{"compound": "trigonal Te", "space_group": "P3121", "system": "-1% uniaxial strain along [1-100]", "method": "r2SCAN+D4", "calculated band gap E_g [eV]": 0.4, "experiment": "unstrained Te (hexagonal, P3121): band gap = 0.32 eV (electrical conductivity)"}